Relaxed structures from a DFT study of Ru substituting for Al at the coincidence interface of Al3Sc(111) with N-terminated wurtzite AlN(000-1)

They can include metastable forms and reference structures, such as a clean host or a free molecule. Learned potentials proposed many of the starting structures, and made any amorphous part.

A periodic cell (Al132N52RuSc27), relaxed in r2SCAN with the first 42 atoms held:
212
Lattice="11.5584 0 0 -5.7792 10.0099 0 0.4357 -1.8215 26.6868" pbc="T T T"
Al 9.463 2.091 21.524
N 1.896 -0.734 21.646
N 5.02 0.044 21.645
N 8.093 0.797 21.587
N -0.288 1.554 21.588
N 5.932 3.157 21.632
N -2.54 3.924 21.591
N 0.586 4.606 21.641
N 3.678 5.422 21.628
N -1.651 6.96 21.646
N 4.521 8.515 21.634
N 2.839 2.342 21.706
N 6.767 6.238 21.708
N 1.432 7.695 21.701
Al 0.093 -0.245 22.242
Al 3.24 0.523 22.241
Al 6.345 1.363 22.238
Al 4.173 3.673 22.249
Al -1.172 5.153 22.244
Al 1.919 5.875 22.246
Al 4.947 6.727 22.242
Al -3.413 7.491 22.241
Al -0.34 8.261 22.237
Al 8.54 -0.987 22.253
Al 1.031 2.829 22.266
Al 7.252 4.425 22.26
Al 2.216 -0.417 24.783
Al 5.123 -0.433 24.786
Al 5.075 4.538 24.823
Al 2.209 4.629 24.821
Al -2.12 7.066 24.789
Al 3.72 7.064 24.816
Al 8.05 -0.421 24.884
Al 10.939 -0.405 24.853
Al 6.552 2.018 24.858
Al 0.74 2.106 24.886
Sc 3.612 2.074 24.883
Al 7.989 4.525 24.888
Al -0.712 4.599 24.859
Sc 6.587 7.032 24.88
Sc 0.801 7.121 24.885
Sc 9.444 2.069 24.973
Al 3.255 2.219 0.53
Al 4.695 4.715 0.521
Al 1.789 4.754 0.54
Al 0.347 7.238 0.523
Al 6.126 7.208 0.54
Al -3.972 9.741 0.53
Al -1.095 9.731 0.533
Al 1.833 9.732 0.538
Al 4.707 9.741 0.521
Sc 0.385 2.25 0.581
Sc 6.149 2.191 0.583
Al 9.049 2.217 0.58
Al 7.566 4.714 0.583
Al -1.091 4.75 0.582
Sc -2.562 7.241 0.586
Sc 3.25 7.233 0.579
Sc 9.052 0.55 2.921
Al 0.376 0.565 2.923
Sc 3.263 0.559 2.888
Al 6.163 0.552 2.927
Al 1.818 3.071 2.915
Al 4.716 3.056 2.918
Sc 0.379 5.576 2.925
Al 3.261 5.574 2.924
Sc 6.141 5.561 2.926
Al -3.969 8.06 2.921
Al -1.075 8.063 2.93
Al 1.824 8.068 2.931
Al 4.707 8.063 2.927
Al -1.069 3.068 2.951
Al 7.603 3.054 2.954
Al -2.521 5.565 2.959
Al 1.823 1.407 5.25
Al 4.746 1.401 5.248
Al 7.63 1.382 5.316
Al 10.494 1.394 5.312
Al 0.387 3.917 5.306
Sc 3.285 3.921 5.256
Al 6.179 3.907 5.319
Al -1.046 6.388 5.325
Al 1.837 6.404 5.331
Al 4.732 6.401 5.331
Al 7.607 6.392 5.313
Al -2.505 8.876 5.253
Sc 0.398 8.882 5.294
Al 3.281 8.902 5.325
Sc 6.159 8.898 5.276
Sc 9.063 3.897 5.353
Al 1.807 -0.279 7.542
Al 4.714 -0.291 7.514
Al 3.332 2.302 7.49
Al 7.584 -0.322 7.706
Al 10.515 -0.243 7.676
Sc 6.217 2.186 7.706
Al 9.069 2.209 7.718
Sc 0.412 2.276 7.683
Al 1.898 4.73 7.683
Al 4.773 4.724 7.697
Al 7.624 4.76 7.733
Sc -2.493 7.243 7.708
Al 0.405 7.206 7.743
Sc 3.312 7.242 7.742
Al 6.201 7.282 7.699
Al -1.042 4.754 7.753
Ru 3.276 0.666 9.28
Al 0.658 0.68 9.982
Al 4.808 8.214 10.038
Al 5.702 0.129 10.06
Sc 8.924 0.552 10.086
Al 4.828 2.732 10.083
Al 2.19 2.921 10.052
Al 7.62 3.104 10.142
Sc 0.51 5.338 10.125
Al 3.402 5.507 10.053
Sc 6.263 5.711 10.131
Al 1.734 7.99 10.125
Al -1.043 2.979 10.183
Al -2.416 5.68 10.165
Al -3.606 8.479 10.196
Sc 3.217 0.708 12.011
Sc -0.481 8.024 12.039
Al 6.37 1.48 12.307
Al 0.837 2.778 12.339
Sc 3.84 3.916 12.344
Sc 0.038 -0.517 12.352
Al 9.247 2.217 12.437
Al 7.458 4.462 12.45
Al -1.276 4.941 12.444
Al 1.937 6.201 12.399
Al 4.771 6.699 12.421
Al -3.408 7.197 12.415
Al 2.965 8.899 12.426
N 3.208 0.547 14.219
N -0.356 8.232 14.206
N 6.341 1.338 14.257
N 0.956 2.859 14.293
N 1.874 5.953 14.34
N -3.484 7.444 14.331
N 0.1 -0.232 14.408
N 9.424 2.068 14.362
N 4.082 3.648 14.384
N 7.209 4.403 14.372
N -1.215 5.147 14.368
N 4.983 6.702 14.378
N 2.746 9.026 14.367
Al 4.984 0.024 14.747
Al 1.913 -0.737 14.831
Al 2.757 2.318 14.815
Al 5.866 3.122 14.846
Al -1.671 6.962 14.819
Al 1.397 7.75 14.833
Al 8.093 0.8 14.868
Al -0.358 1.566 14.877
Al -2.565 3.872 14.877
Al 0.56 4.658 14.851
Al 3.642 5.45 14.908
Al 6.744 6.189 14.882
Al 4.523 8.492 14.89
N 1.906 -0.744 16.743
N 4.997 0.033 16.691
N 2.767 2.326 16.728
N -1.669 6.969 16.735
N 1.416 7.732 16.744
N 8.103 0.811 16.797
N -0.347 1.583 16.801
N 5.883 3.112 16.753
N -2.559 3.875 16.806
N 0.567 4.647 16.757
N 3.652 5.431 16.797
N 6.767 6.2 16.777
N 4.536 8.496 16.785
Al 8.533 -1.013 17.288
Al 0.118 -0.243 17.262
Al 3.227 0.543 17.275
Al 6.304 1.318 17.276
Al 9.439 2.087 17.339
Al 1.019 2.859 17.291
Al 4.097 3.618 17.275
Al 7.204 4.407 17.29
Al -1.207 5.179 17.273
Al 1.873 5.946 17.305
Al 4.995 6.707 17.318
Al -3.444 7.472 17.292
Al -0.346 8.257 17.28
N 8.53 -1.024 19.191
N 0.127 -0.253 19.172
N 3.228 0.547 19.191
N 6.303 1.324 19.176
N 1.048 2.854 19.191
N 4.117 3.624 19.189
N 7.208 4.432 19.192
N -1.195 5.191 19.177
N 1.883 5.935 19.206
N 4.998 6.712 19.215
N -3.438 7.472 19.203
N -0.334 8.257 19.194
N 9.451 2.087 19.334
Al 1.902 -0.745 19.738
Al 4.993 0.035 19.744
Al 8.033 0.737 19.682
Al -0.222 1.536 19.679
Al 5.894 3.133 19.737
Al -2.573 3.992 19.681
Al 0.573 4.64 19.746
Al 3.667 5.42 19.733
Al -1.657 6.975 19.741
Al 4.542 8.502 19.737
Al 2.82 2.343 19.769
Al 6.766 6.223 19.771
Al 1.427 7.707 19.769

A periodic cell (Al132N52RuSc27), relaxed in r2SCAN with the first 42 atoms held:
212
Lattice="11.5584 0 0 -5.7792 10.0099 0 0.4357 -1.8215 26.6868" pbc="T T T"
Al 9.463 2.091 21.524
N 1.896 -0.734 21.646
N 5.02 0.044 21.645
N 8.093 0.797 21.587
N -0.288 1.554 21.588
N 5.932 3.157 21.632
N -2.54 3.924 21.591
N 0.586 4.606 21.641
N 3.678 5.422 21.628
N -1.651 6.96 21.646
N 4.521 8.515 21.634
N 2.839 2.342 21.706
N 6.767 6.238 21.708
N 1.432 7.695 21.701
Al 0.093 -0.245 22.242
Al 3.24 0.523 22.241
Al 6.345 1.363 22.238
Al 4.173 3.673 22.249
Al -1.172 5.153 22.244
Al 1.919 5.875 22.246
Al 4.947 6.727 22.242
Al -3.413 7.491 22.241
Al -0.34 8.261 22.237
Al 8.54 -0.987 22.253
Al 1.031 2.829 22.266
Al 7.252 4.425 22.26
Al 2.216 -0.417 24.783
Al 5.123 -0.433 24.786
Al 5.075 4.538 24.823
Al 2.209 4.629 24.821
Al -2.12 7.066 24.789
Al 3.72 7.064 24.816
Al 8.05 -0.421 24.884
Al 10.939 -0.405 24.853
Al 6.552 2.018 24.858
Al 0.74 2.106 24.886
Sc 3.612 2.074 24.883
Al 7.989 4.525 24.888
Al -0.712 4.599 24.859
Sc 6.587 7.032 24.88
Sc 0.801 7.121 24.885
Sc 9.444 2.069 24.973
Al 3.226 2.233 0.533
Al 4.665 4.727 0.523
Al 1.761 4.766 0.539
Al 0.318 7.249 0.522
Al 6.095 7.22 0.54
Al -1.123 9.745 0.53
Al 1.803 9.746 0.54
Al -4 9.755 0.53
Al 4.677 9.754 0.52
Sc 6.117 2.206 0.583
Al 9.019 2.23 0.583
Sc 0.356 2.265 0.584
Al 7.537 4.725 0.58
Al -1.119 4.762 0.582
Sc 3.219 7.244 0.579
Sc -2.592 7.253 0.582
Al 0.322 0.59 2.919
Sc 3.212 0.581 2.888
Al 6.11 0.576 2.922
Sc 8.999 0.571 2.926
Al 1.768 3.095 2.926
Al 4.661 3.081 2.931
Sc 0.325 5.598 2.923
Al 3.207 5.59 2.933
Sc 6.088 5.584 2.925
Al -4.021 8.084 2.916
Al -1.129 8.087 2.922
Al 1.771 8.089 2.929
Al 4.65 8.081 2.923
Al -1.119 3.091 2.956
Al 7.547 3.078 2.957
Al -2.575 5.584 2.953
Al 1.74 1.441 5.249
Al -2.584 8.918 5.25
Al 4.672 1.435 5.254
Al 7.544 1.424 5.312
Al 10.411 1.428 5.321
Al 0.313 3.95 5.317
Sc 3.213 3.946 5.297
Al 6.096 3.941 5.327
Al -1.129 6.423 5.311
Al 1.755 6.432 5.327
Al 4.64 6.431 5.331
Al 7.519 6.42 5.307
Sc 0.319 8.927 5.276
Al 3.196 8.941 5.33
Sc 6.067 8.926 5.258
Sc 8.977 3.931 5.354
Al 4.661 -0.264 7.542
Al 1.665 -0.236 7.491
Al 3.22 2.261 7.517
Al 7.476 -0.242 7.699
Al 10.405 -0.2 7.698
Sc 0.322 2.319 7.708
Sc 6.075 2.259 7.707
Al 8.946 2.251 7.731
Al -1.125 4.779 7.72
Al 1.809 4.759 7.707
Sc -2.633 7.258 7.685
Al 0.278 7.257 7.675
Sc 3.177 7.285 7.742
Al 6.059 7.318 7.685
Al 4.661 4.785 7.75
Al 7.507 4.759 7.754
Ru 3.108 0.535 9.281
Al 1.593 8.092 10.036
Al -1.378 8.272 9.984
Sc 8.805 0.595 10.133
Al 0.54 0.841 10.082
Al 2.358 2.902 10.069
Al -1.18 3.074 10.142
Sc 0.382 5.483 10.084
Al 3.317 5.544 10.132
Sc 6.227 5.811 10.128
Al 4.637 8.235 10.056
Al -4.082 8.476 10.051
Al 5.565 0.679 10.202
Al 7.394 3.102 10.162
Al -2.514 5.642 10.185
Sc 3.104 0.453 12.011
Sc 4.41 3.599 12.036
Al 0.844 2.775 12.308
Al -3.293 7.366 12.328
Sc -0.019 8.339 12.34
Sc 11.57 -0.596 12.356
Al 6.584 1.481 12.431
Al 7.465 4.447 12.444
Al -1.221 4.909 12.432
Al 1.915 6.167 12.415
Al 4.768 6.621 12.4
Al 2.919 8.831 12.434
Al 9.3 2.238 12.458
N 3.25 0.523 14.219
N 4.154 3.611 14.204
N 0.997 2.834 14.255
N 1.919 5.901 14.347
N 5.01 6.677 14.34
N -3.414 7.433 14.274
N 0.126 -0.263 14.407
N 6.409 1.294 14.356
N 9.471 2.059 14.384
N 7.258 4.408 14.367
N -1.179 5.146 14.354
N -0.302 8.239 14.385
N 2.805 9.005 14.4
Al 2.816 2.323 14.743
Al 1.945 -0.754 14.82
Al 5.01 0.042 14.831
Al 5.913 3.111 14.819
Al 0.595 4.628 14.844
Al 3.69 5.368 14.837
Al 6.791 6.19 14.847
Al 8.161 0.775 14.914
Al -0.311 1.545 14.872
Al -2.524 3.867 14.878
Al -1.632 6.946 14.852
Al 1.481 7.703 14.884
Al 4.561 8.458 14.909
N 1.935 -0.757 16.736
N 5.017 0.036 16.743
N 2.807 2.33 16.684
N 5.906 3.113 16.735
N 8.146 0.796 16.832
N -0.309 1.568 16.798
N -2.531 3.866 16.807
N 0.589 4.628 16.751
N 3.692 5.395 16.753
N 6.799 6.201 16.751
N -1.652 6.95 16.756
N 1.464 7.706 16.778
N 4.57 8.472 16.796
Al 8.571 -1.03 17.309
Al 0.148 -0.258 17.263
Al 3.243 0.546 17.275
Al 6.337 1.321 17.278
Al 9.477 2.08 17.345
Al 1.055 2.846 17.279
Al 4.128 3.604 17.279
Al 7.228 4.406 17.275
Al -1.181 5.165 17.283
Al 1.915 5.913 17.296
Al 5.021 6.679 17.305
Al -3.422 7.465 17.301
Al -0.316 8.243 17.278
N 8.55 -1.034 19.205
N 0.141 -0.26 19.173
N 3.235 0.547 19.191
N 6.321 1.326 19.179
N 1.068 2.845 19.184
N 4.133 3.615 19.189
N 7.222 4.43 19.183
N -1.177 5.183 19.183
N 1.906 5.918 19.201
N 5.012 6.697 19.207
N -3.427 7.468 19.208
N -0.317 8.249 19.196
N 9.47 2.085 19.338
Al 1.914 -0.748 19.741
Al 5.006 0.032 19.737
Al 8.049 0.732 19.679
Al -0.208 1.531 19.681
Al 5.91 3.13 19.738
Al -2.56 3.989 19.681
Al 0.59 4.63 19.745
Al 3.683 5.411 19.736
Al -1.642 6.97 19.741
Al 4.558 8.492 19.737
Al 2.832 2.337 19.774
Al 6.778 6.217 19.773
Al 1.442 7.696 19.765

A periodic cell (Al133N52Sc27), relaxed in r2SCAN with the first 42 atoms held:
212
Lattice="11.5584 0 0 -5.7792 10.0099 0 0.4357 -1.8215 26.6868" pbc="T T T"
Al 9.463 2.091 21.524
N 1.896 -0.734 21.646
N 5.02 0.044 21.645
N 8.093 0.797 21.587
N -0.288 1.554 21.588
N 5.932 3.157 21.632
N -2.54 3.924 21.591
N 0.586 4.606 21.641
N 3.678 5.422 21.628
N -1.651 6.96 21.646
N 4.521 8.515 21.634
N 2.839 2.342 21.706
N 6.767 6.238 21.708
N 1.432 7.695 21.701
Al 0.093 -0.245 22.242
Al 3.24 0.523 22.241
Al 6.345 1.363 22.238
Al 4.173 3.673 22.249
Al -1.172 5.153 22.244
Al 1.919 5.875 22.246
Al 4.947 6.727 22.242
Al -3.413 7.491 22.241
Al -0.34 8.261 22.237
Al 8.54 -0.987 22.253
Al 1.031 2.829 22.266
Al 7.252 4.425 22.26
Al 2.216 -0.417 24.783
Al 5.123 -0.433 24.786
Al 5.075 4.538 24.823
Al 2.209 4.629 24.821
Al -2.12 7.066 24.789
Al 3.72 7.064 24.816
Al 8.05 -0.421 24.884
Al 10.939 -0.405 24.853
Al 6.552 2.018 24.858
Al 0.74 2.106 24.886
Sc 3.612 2.074 24.883
Al 7.989 4.525 24.888
Al -0.712 4.599 24.859
Sc 6.587 7.032 24.88
Sc 0.801 7.121 24.885
Sc 9.444 2.069 24.973
Al 3.224 2.238 0.534
Al 4.664 4.734 0.521
Al 1.759 4.772 0.537
Al 6.094 7.228 0.543
Al 0.315 7.257 0.523
Al -4.002 9.76 0.531
Al -1.125 9.751 0.531
Al 1.801 9.752 0.54
Al 4.676 9.759 0.522
Sc 6.116 2.212 0.579
Al 9.018 2.236 0.582
Sc 0.353 2.271 0.581
Al 7.535 4.732 0.578
Al -1.122 4.769 0.579
Sc -2.594 7.259 0.578
Sc 3.218 7.251 0.576
Al 0.319 0.594 2.915
Sc 3.207 0.591 2.902
Al 6.104 0.587 2.918
Sc 8.994 0.585 2.928
Al -1.125 3.102 2.95
Al 1.764 3.105 2.916
Al 4.657 3.088 2.922
Al -2.579 5.596 2.948
Sc 0.32 5.611 2.916
Al 3.204 5.609 2.921
Sc 6.084 5.594 2.925
Al -4.025 8.095 2.915
Al -1.133 8.101 2.917
Al 1.771 8.101 2.923
Al 4.648 8.093 2.925
Al 7.54 3.088 2.957
Al 1.744 1.449 5.267
Al 4.65 1.45 5.264
Al 7.531 1.44 5.321
Al 10.412 1.441 5.313
Al 0.307 3.968 5.3
Sc 3.205 3.976 5.264
Al 6.085 3.952 5.332
Al -1.13 6.446 5.3
Al 7.515 6.439 5.305
Al 1.759 6.46 5.305
Al 4.644 6.451 5.323
Al -2.588 8.947 5.273
Sc 6.078 8.943 5.267
Sc 0.317 8.951 5.271
Al 3.199 8.954 5.319
Sc 8.971 3.948 5.351
Al 3.176 2.376 7.475
Al 4.657 -0.285 7.564
Al 1.708 -0.195 7.576
Al 7.489 -0.233 7.697
Al 10.411 -0.183 7.681
Sc 0.294 2.349 7.674
Sc 6.043 2.252 7.727
Al 8.931 2.27 7.725
Al -1.144 4.792 7.704
Al 1.766 4.808 7.668
Al 4.656 4.797 7.747
Sc -2.625 7.252 7.665
Al 0.292 7.263 7.652
Sc 3.198 7.305 7.727
Al 6.086 7.34 7.693
Al 7.497 4.764 7.75
Al 3.321 0.878 9.482
Al -1.304 8.183 9.931
Al 0.422 0.778 9.97
Al 1.656 8.068 10.045
Al -4.031 8.468 10.026
Sc 8.835 0.598 10.127
Al -1.203 3.122 10.112
Al 2.061 3.124 10.051
Al 7.436 3.11 10.119
Sc 0.344 5.536 10.071
Al 3.31 5.59 10.143
Sc 6.217 5.798 10.129
Al 4.657 8.243 10.052
Al 5.857 0.486 10.185
Al -2.54 5.611 10.165
Sc 4.413 3.551 11.969
Sc 3.164 0.361 12.136
Sc 0.046 -0.559 12.337
Al 0.741 2.671 12.328
Al -3.279 7.354 12.328
Sc -0.028 8.311 12.327
Al 6.576 1.523 12.445
Al 7.42 4.382 12.444
Al -1.238 4.955 12.432
Al 1.905 6.176 12.415
Al 4.788 6.631 12.403
Al 2.946 8.832 12.445
Al 9.37 2.207 12.469
N 4.147 3.597 14.177
N 3.258 0.512 14.255
N 1.001 2.823 14.259
N 1.922 5.892 14.339
N 5.011 6.661 14.34
N -3.417 7.421 14.282
N 0.133 -0.273 14.405
N 6.416 1.279 14.364
N 9.475 2.053 14.4
N 7.261 4.396 14.368
N -1.181 5.141 14.354
N -0.298 8.232 14.382
N 2.81 8.997 14.405
Al 1.938 -0.775 14.837
Al 5.031 0.028 14.849
Al 2.817 2.325 14.755
Al 5.905 3.101 14.805
Al 0.596 4.619 14.84
Al 3.692 5.353 14.828
Al 6.792 6.177 14.849
Al 8.165 0.768 14.92
Al -0.308 1.532 14.879
Al -2.524 3.86 14.883
Al -1.632 6.941 14.852
Al 1.485 7.696 14.881
Al 4.569 8.448 14.9
N 1.936 -0.765 16.745
N 2.809 2.325 16.689
N 5.904 3.107 16.728
N 0.59 4.621 16.748
N 3.693 5.385 16.747
N 5.022 0.028 16.753
N 8.149 0.789 16.837
N -0.306 1.559 16.803
N -2.53 3.861 16.81
N 6.8 6.193 16.752
N -1.649 6.945 16.758
N 1.466 7.699 16.776
N 4.574 8.465 16.792
Al 8.574 -1.038 17.307
Al 0.148 -0.266 17.27
Al 3.246 0.539 17.278
Al 6.34 1.318 17.279
Al 9.479 2.075 17.346
Al 1.056 2.841 17.281
Al 4.131 3.599 17.282
Al 7.227 4.398 17.275
Al -1.179 5.16 17.284
Al 1.917 5.906 17.294
Al 5.021 6.671 17.302
Al -3.42 7.455 17.305
Al -0.313 8.234 17.283
N 8.551 -1.038 19.204
N 0.141 -0.265 19.176
N 3.236 0.544 19.192
N 6.323 1.324 19.18
N 1.069 2.841 19.185
N 4.134 3.612 19.19
N 7.222 4.426 19.183
N -1.175 5.179 19.183
N 1.907 5.914 19.2
N 5.012 6.693 19.205
N -3.426 7.463 19.21
N -0.315 8.245 19.198
N 9.472 2.082 19.339
Al 1.915 -0.752 19.742
Al 5.008 0.029 19.737
Al 8.051 0.728 19.678
Al -0.207 1.528 19.682
Al 5.911 3.128 19.74
Al -2.56 3.986 19.68
Al 0.591 4.627 19.746
Al 3.683 5.408 19.737
Al -1.641 6.967 19.743
Al 4.558 8.487 19.738
Al 2.833 2.334 19.775
Al 6.777 6.212 19.773
Al 1.444 7.692 19.766

A periodic cell (Al132N52RuSc27), relaxed in r2SCAN with the first 42 atoms held:
212
Lattice="11.5584 0 0 -5.7792 10.0099 0 0.4357 -1.8215 26.6868" pbc="T T T"
Al 9.463 2.091 21.524
N 1.896 -0.734 21.646
N 5.02 0.044 21.645
N 8.093 0.797 21.587
N -0.288 1.554 21.588
N 5.932 3.157 21.632
N -2.54 3.924 21.591
N 0.586 4.606 21.641
N 3.678 5.422 21.628
N -1.651 6.96 21.646
N 4.521 8.515 21.634
N 2.839 2.342 21.706
N 6.767 6.238 21.708
N 1.432 7.695 21.701
Al 0.093 -0.245 22.242
Al 3.24 0.523 22.241
Al 6.345 1.363 22.238
Al 4.173 3.673 22.249
Al -1.172 5.153 22.244
Al 1.919 5.875 22.246
Al 4.947 6.727 22.242
Al -3.413 7.491 22.241
Al -0.34 8.261 22.237
Al 8.54 -0.987 22.253
Al 1.031 2.829 22.266
Al 7.252 4.425 22.26
Al 2.216 -0.417 24.783
Al 5.123 -0.433 24.786
Al 5.075 4.538 24.823
Al 2.209 4.629 24.821
Al -2.12 7.066 24.789
Al 3.72 7.064 24.816
Al 8.05 -0.421 24.884
Al 10.939 -0.405 24.853
Al 6.552 2.018 24.858
Al 0.74 2.106 24.886
Sc 3.612 2.074 24.883
Al 7.989 4.525 24.888
Al -0.712 4.599 24.859
Sc 6.587 7.032 24.88
Sc 0.801 7.121 24.885
Sc 9.444 2.069 24.973
Al 3.223 2.218 0.543
Al 4.661 4.714 0.53
Al 1.76 4.751 0.546
Al 0.315 7.24 0.53
Al 6.094 7.211 0.545
Al -4.001 9.742 0.542
Al -1.128 9.733 0.54
Al 1.798 9.733 0.546
Al 4.677 9.741 0.525
Sc 6.117 2.193 0.585
Al 9.018 2.217 0.584
Sc 0.352 2.251 0.587
Al -1.122 4.749 0.587
Al 7.536 4.712 0.583
Sc -2.594 7.24 0.582
Sc 3.217 7.233 0.583
Al 0.323 0.567 2.934
Sc 3.206 0.561 2.925
Al 6.1 0.552 2.934
Sc 8.996 0.551 2.93
Al 1.76 3.067 2.937
Al 4.658 3.05 2.939
Sc 0.318 5.574 2.933
Al 3.204 5.566 2.933
Sc 6.084 5.558 2.928
Al -4.022 8.065 2.927
Al -1.138 8.066 2.938
Al 1.764 8.068 2.935
Al 4.653 8.064 2.929
Al -1.124 3.067 2.967
Al 7.547 3.055 2.963
Al -2.58 5.562 2.963
Al 1.742 1.404 5.308
Al 4.646 1.388 5.305
Al 7.544 1.385 5.32
Al 10.421 1.402 5.331
Al 0.303 3.909 5.328
Sc 3.197 3.9 5.289
Al 6.092 3.894 5.323
Al -1.14 6.396 5.327
Al 1.751 6.402 5.318
Al 4.639 6.401 5.308
Al 7.52 6.393 5.31
Al -2.59 8.899 5.292
Sc 0.307 8.895 5.3
Al 3.198 8.901 5.315
Sc 6.083 8.903 5.285
Sc 8.979 3.9 5.395
Sc -2.652 7.233 7.643
Al 4.555 -0.299 7.685
Al 7.495 -0.316 7.697
Al 1.758 -0.218 7.672
Al 10.417 -0.233 7.681
Al 3.221 2.182 7.67
Sc 6.133 2.18 7.686
Sc 0.283 2.311 7.717
Al 1.791 4.717 7.69
Al 4.668 4.707 7.66
Al 0.26 7.2 7.694
Sc 3.197 7.225 7.699
Al 6.067 7.28 7.674
Al 8.972 2.225 7.754
Al 7.564 4.737 7.814
Al -1.243 4.764 7.908
Al 0.374 0.692 9.95
Al 4.704 2.881 9.91
Al 5.862 0.328 10.025
Al 3.277 5.523 10.044
Al -1.349 7.884 10.017
Al 1.709 8 10.049
Al -4.087 8.263 10
Sc 8.822 0.544 10.094
Al 2.028 2.965 10.051
Sc 0.457 5.459 10.098
Sc 6.081 5.681 10.062
Al 4.645 8.167 10.056
Al 7.581 3.146 10.17
Al -1.306 3.228 10.265
Ru -2.741 5.542 10.55
Sc 3.253 0.557 11.955
Sc 0.139 -0.595 12.336
Al 6.338 1.644 12.278
Al 0.764 2.679 12.348
Sc 3.86 3.851 12.294
Al -3.238 7.366 12.278
Sc 0.078 8.478 12.299
Al 9.722 1.692 12.416
Al 7.143 4.591 12.366
Al -1.11 5.23 12.364
Al 1.924 6.184 12.429
Al 4.779 6.622 12.439
Al 3.031 8.861 12.439
N 3.25 0.552 14.154
N 6.382 1.346 14.244
N -3.39 7.443 14.232
N 9.474 2.075 14.291
N 1.012 2.86 14.292
N 7.272 4.417 14.273
N -1.192 5.155 14.276
N -0.295 8.267 14.344
N 8.586 -0.98 14.398
N 0.159 -0.265 14.412
N 4.111 3.641 14.362
N 1.906 5.942 14.375
N 5.028 6.699 14.39
Al 1.97 -0.751 14.804
Al 5.013 0.073 14.792
Al -0.295 1.547 14.847
Al 2.792 2.321 14.803
Al 5.905 3.14 14.803
Al -2.523 3.872 14.826
Al 0.589 4.648 14.834
Al 6.813 6.209 14.84
Al -1.618 6.969 14.83
Al 8.132 0.813 14.851
Al 3.679 5.433 14.894
Al 1.477 7.739 14.885
Al 4.579 8.486 14.901
N 1.953 -0.751 16.721
N 5.02 0.059 16.711
N 2.798 2.321 16.716
N 5.922 3.129 16.72
N 0.578 4.645 16.744
N 6.816 6.204 16.74
N -1.641 6.96 16.733
N 8.136 0.823 16.782
N -0.319 1.577 16.779
N -2.528 3.875 16.757
N 3.684 5.424 16.79
N 1.46 7.733 16.776
N 4.574 8.493 16.794
Al 8.572 -1.004 17.29
Al 0.155 -0.245 17.251
Al 3.25 0.548 17.289
Al 6.339 1.339 17.271
Al 9.472 2.09 17.327
Al 1.041 2.857 17.276
Al 4.13 3.617 17.265
Al 7.239 4.413 17.275
Al -1.185 5.174 17.276
Al 1.903 5.936 17.302
Al 5.029 6.7 17.303
Al -3.41 7.472 17.296
Al -0.315 8.262 17.27
N 8.55 -1.018 19.191
N 0.148 -0.25 19.164
N 3.24 0.548 19.195
N 6.322 1.331 19.171
N 1.063 2.853 19.18
N 4.137 3.621 19.181
N 7.228 4.434 19.178
N -1.183 5.188 19.175
N 1.899 5.929 19.204
N 5.02 6.708 19.205
N -3.423 7.473 19.201
N -0.32 8.259 19.188
N 9.467 2.092 19.323
Al 1.915 -0.744 19.743
Al 5.008 0.038 19.742
Al 8.048 0.739 19.681
Al -0.208 1.537 19.679
Al 5.91 3.136 19.738
Al -2.559 3.993 19.687
Al 0.588 4.637 19.746
Al 3.684 5.419 19.73
Al -1.642 6.977 19.742
Al 4.56 8.502 19.733
Al 2.832 2.345 19.77
Al 6.781 6.223 19.774
Al 1.443 7.707 19.764
